BiSbTe3 [P2/m] / MACE-MPA-0+D3(BJ) (machine-learned potential) / G_VRH 18.01 GPa / modulus of elasticity (Hill average) 46.68 GPa